Calculated properties

* neutral Tc atom interacting with a neutral Te atom in vacuum, pair energy minus the sum of the isolated-atom energies, lowest state found: scalar-relativistic PBE0 (remark: not checked against measurements) interaction energy (1.4 Å apart) 48.62 eV, interaction energy (1.5 Å apart) 31.21 eV, interaction energy (1.6 Å apart) 19.18 eV, interaction energy (1.8 Å apart) 6.019 eV, interaction energy (2 Å apart) -0.153 eV, interaction energy (2.2 Å apart) -2.640 eV
* an O vacancy holding one H in amorphous Ga-Zn oxide (Ga:Zn = 2:1), Fermi level at the conduction band minimum, against ½O2 and ½H2: HISS (remark: a learned potential made the glass; not checked against measurements) standard deviation over sites of the formation energy (charge +1) 0.52 eV
* interstitial O in a-InGaZnO4 at a reduced density of 5.24 g/cm³, site whose relaxed geometry at charge 0 is a peroxide anion, neighbors In at 2.18 and 2.21 Å for one O, Ga at 1.96 Å and In at 2.22 Å for its partner, E_F at the bottom of the conduction band, ½O2 as reference: HSE06 (relaxed in HSE06) (remark: a learned potential made the glass; not checked against measurements, and a related check on crystals missed; one site in one model) formation energy (charge 0) 0.66 eV, formation energy (charge -2) -2.10 eV
* gas-phase reaction AlMe3(thf) → AlMe3 + THF, thf: tetrahydrofuran: a collision-limit estimate on r2SCAN-D4//PBE0-D3(BJ) (remark: not checked against measurements) log10 of an upper bound on the high-pressure rate constant in s⁻¹ (200 °C) 8.1, log10 of an upper bound on the high-pressure rate constant in s⁻¹ (300 °C) 9.8, log10 of an upper bound on the high-pressure rate constant in s⁻¹ (400 °C) 11.0
* gas-phase reaction RuF5 → RuF4 + F: a collision-limit estimate on ωB97M(2)//PBE0-D3(BJ) with Lindemann falloff (remark: not checked against measurements) log10 of an upper bound on the rate constant in s⁻¹ (300 °C, in 100 Pa of N2) -6.8
* C (Fd-3m), interstitial B, in the lowest form on its migration path: HSE06 hybrid DFT (remark: a rival form or path lies close; the same calculation in r2SCAN missed its lab check) relaxation volume (charge +1, Fermi level at the valence band top) 11.0 Å³, relaxation volume (charge +1, Fermi level at the conduction band bottom) 11.9 Å³
* HfO2, recoiling Hf atom, monoclinic baddeleyite structure, axes a < b < c, β = 99°, bonded to 7 O, 192-atom cell at 0 K, kicked along [1 0.27 -0.19], 39° from pointing at a bonded neighbour, on a line that passes 0.9 Å from the O atom 4.3 Å ahead, one trajectory after a recoil of 11.9 eV: r2SCAN molecular dynamics (remark: may be off, as a trajectory didn't conserve energy well) kinetic energy of the struck atom (at 93.45 fs) 0.41 eV, kinetic energy of the struck atom (at 138.45 fs) 0.22 eV, kinetic energy of the struck atom (at 205.95 fs) 1.69 eV, kinetic energy of the struck atom (at 310.94 fs) 0.05 eV, kinetic energy of the struck atom (at 464.69 fs) 0.05 eV, kinetic energy of the struck atom (at 693.43 fs) 0.02 eV
* NaCl-type GaN with 25% Mg and 25% Si substitution on the cation sublattice, fully relaxed, single Ga24Mg12Si12N48 SQS: HSE06 on r2SCAN+rVV10 geometries (remark: this method missed its lab check) computed band gap (counting any defect levels) 3.16 eV
* clean IrO2(110) slab, etch step HF(g) → F (on 1 Ir) + H (on 1 O) (HF splitting its H-F bond, starting over Ir and O), 1.20 nm² surface cell: r2SCAN+rVV10 zero-point correction to the reaction energy (from the separated reactants to the product) 0.15 eV
* SiH(CH3)3 + SiH2 → CH3SiH2SiH(CH3)CH3 (insertion, gas phase): ωB97M-V//ωB97X-D3(BJ) Eckart tunneling factor at the highest transition state (100 °C) 1.1, Eckart tunneling factor at the highest transition state (200 °C) 1.1, Eckart tunneling factor at the highest transition state (300 °C) 1, Eckart tunneling factor at the highest transition state (400 °C) 1
* NH3 adsorbed on the (0001) face of ruthenium already covered with 1.3 cyclopentadienyl ligands per square nanometer, surface cell area 1.59 nm²: optB88-vdW//rev-vdW-DF2 (remark: the same calculation in rev-vdW-DF2 missed its lab check on clean surfaces) adsorption energy (negative if bound) -1.01 eV
* gas-phase reaction RuH2(PF3)4 + NH3 → RuH(NH2)(PF3)4 + H2: PBE0-D3(BJ) (remark: not checked against measurements; a species has a lower, rearranged form) reaction enthalpy at 298 K 192.3 kJ/mol, reaction entropy at 298 K and 1 bar -32 J/(mol K)
* HfZrO4 (P21), Cr on Hf's site, an ordered alloy: DD-RSH-CAM (remark: less sure for a partly filled d or f shell; the carriers may be the host's own; a charge may not be stable; this method missed its lab check) transition level above valence band (-2/-3) 6.33 eV, transition level below conduction band (-2/-3) 0.41 eV
* pristine NiAl (110) facet, surface Al atom (bonded to 6 Ni and 3 Al, and to 2 O of the adsorbate; 0.1 Å above the adsorbate-free surface's top heavy atom) beside reacted H2O2 (split into 2 × OH (on Al and Ni)), 1.08 nm⁻² coverage: r2SCAN on r2SCAN+rVV10 geometries (remark: other products may be lower) Bader charge of Al (ground state) 2.00 e, Bader charge of Al (with the core hole, counting its charge) 0.98 e
* TiSi (Pnma), (011) surface, outer planes as cut: Ti2/Si2/Si2/Ti2 at depths of 0.0/0.8/1.4/2.2 Å, axes: 6.5 × 3.6 × 5.0 Å: RPBE//rev-vdW-DF2 (remark: not checked against measurements) surface energy 1.91 J/m2
* TiN(100) (clean surface), reaction RuO4 → RuO3* + O* at a full inhibitor layer of 1,2,4-triazole (bound by triazole → C2H2N3* + ½ H2; 5.6 per nm²), less one molecule per cell,, cell footprint 1.78 nm², gas pressure set to 10 Pa: transition-state theory on optB88-vdW//r2SCAN+rVV10 (remark: not checked against measurements; from a constrained structure, not a true saddle; the product can fall back, so it assumes a further step that takes 1 s; with estimated vibrations) log10 of the net rate per site in s⁻¹, ignoring competing reactions (150 °C) -5.5, log10 of the net rate per site in s⁻¹, ignoring competing reactions (250 °C) -4.2, log10 of the net rate per site in s⁻¹, ignoring competing reactions (350 °C) -3.4
* interstitial-type H defect near the boundary of non-crystalline HfO2 on non-crystalline SiO2, 0.5 Å from interface 2 in a-SiO2, bonded to 1 O for q = +1 and to 1 Si for q = -1: TASK (remark: one site in one model; a metastable level in HSE06; the H stays a proton, with its electrons on the stack's own atoms; the same calculation in HSE06 missed its lab check) transition level above valence band of amorphous HfO2 (0/-1) 1.93 eV
* gallium zinc oxide (amorphous, 1 Ga per 5 Zn), O atom (bonded to 4 Zn; 3.86 Å from the defect) at interstitial H (charge +1; as a hydroxyl; nearest metals Zn at 2.4 Å, Zn at 2.6 Å, Zn at 2.6 Å, Zn at 2.6 Å and Zn at 2.7 Å): LAK on r2SCAN geometries (remark: such values missed their lab check; a learned potential made the glass) quadrupole coupling C_Q of ¹⁷O 2.67 MHz
* bcc Mo(211) slab with one N adsorbate atom per surface supercell, cell cross-section parallel to the surface: 146 Å²: PBEsol + Boltzmann transport (remark: the same calculation in r2SCAN missed its lab check) diffuseness 1 - p of electron scattering (share of drift momentum lost, 0 if specular) 0.591, added resistivity times thickness per surface of a thick film (averaged over current directions) 6.59 μΩ cm nm, added resistivity times thickness per surface of a thick film (current along [1-1-1]) 5.75 μΩ cm nm, added resistivity times thickness per surface of a thick film (current along [01-1]) 7.42 μΩ cm nm, diffuse-scattering cross-section per defect 24.0 Å², rise in resistivity times thickness over the clean surface's, scaled to one defect per nm² 2.67 μΩ cm nm
* one HCl molecule on free-standing monolayer h-BN with a four-atom hole (one N and its three neighbours) whose 6 rim atoms are replaced by O, at the transition state for passing through: HSE06-D3(BJ) on r2SCAN+rVV10 geometries computed gap between the filled and empty levels at Γ (in a periodic sheet of 68 atoms) 5.10 eV
* Cu(111) (clean surface), reaction Hf(NMe2)4 → Hf(NMe2)3* + NMe2* (Hf(NMe2)4 = tetrakis(dimethylamido)hafnium) at a full inhibitor layer of acetylacetone (enol) (bound by Hacac → C5H7O2* + ½ H2; 2.7 per nm²), less one molecule per cell,, cell footprint 1.48 nm², gas pressure set to 10 Pa: transition-state theory on rev-vdW-DF2//r2SCAN+rVV10 (remark: not checked against measurements; the inhibitors move aside, over an unknown barrier; the product can fall back, so it assumes a further step that takes 1 s; with estimated vibrations) log10 of the net rate per site in s⁻¹, ignoring competing reactions (150 °C) -23.2, log10 of the net rate per site in s⁻¹, ignoring competing reactions (250 °C) -22.3, log10 of the net rate per site in s⁻¹, ignoring competing reactions (350 °C) -21.6
* ethylenediamine-mediated aqueous-phase reaction of H2O with the silicon cluster model Si(OH)3-SiH3 that breaks the Si–Si bond, extra explicit waters: 3, etchant: 1 M, mechanism: associative: PBE0-D3(BJ)/SMD//B3LYP-D4 (remark: this method missed its lab check) Gibbs energy of the reactant complex relative to the separated reactants (25 °C) -11.4 kJ/mol, Gibbs energy of the first transition state relative to the separated reactants (Si-O forms and 2 H transfers, 25 °C) 46.2 kJ/mol, Gibbs energy of the first intermediate relative to the separated reactants (adduct, 25 °C) 34.5 kJ/mol, Gibbs energy of the second transition state relative to the separated reactants (Si-Si breaks, 25 °C) 38.5 kJ/mol, Gibbs energy of the second intermediate relative to the separated reactants (with the bond broken and a new group on the center, 25 °C) -6.0 kJ/mol, Gibbs energy of the third intermediate relative to the separated reactants (with the bond broken and a new group on the center, 25 °C) -2.9 kJ/mol
* the gas-phase ion-pair formation e⁻ + Sn(OH)(Me-amd) → Sn(OH)⁺ + Me-amd⁻ + e⁻, Me-amd: N,N'-dimethylacetamidinato: PBE0-D3(BJ)//ωB97X-D3(BJ) (remark: not checked against measurements) thermochemical threshold energy at 0 K 8.58 eV
* gas-phase dissociative ionization e⁻ + InMe(NCO) → InMe + NCO⁺ + 2 e⁻: ωB97M-V//ωB97X-D3(BJ) (remark: not checked against measurements) thermochemical threshold energy at 0 K 14.24 eV